DFT results

According to r2SCAN, interstitial hydrogen in amorphous indium zinc oxide (In:Zn = 2:1) (EF at the CBM, referenced to ½H2) (remark: a learned potential made the glass; not checked against measurements) has a standard deviation over samples of the formation energy at the most stable site (charge +1) of 0.15 eV.
At the HSE06 level, oxygen vacancy in amorphous In–Ga–Zn–O (In:Ga:Zn = 5:1:3) (EF at the CBM, referenced to ½O2) (remark: a learned potential made the glass; not checked against measurements) shows a standard deviation over samples of the formation energy at the most stable site (charge +2) of 0.16 eV.
According to HSE06 (relaxed in HSE06), interstitial hydrogen in amorphous tin zinc oxide (Sn:Zn = 1:1) (EF at the CBM, referenced to ½H2) (remark: a learned potential made the glass; not checked against measurements) has a standard deviation over samples of the formation energy at the most stable site (charge +1) of 0.09 eV and a standard deviation over samples of the formation energy at the most stable site (charge -1, counting only the hydride at -1) of 0.16 eV.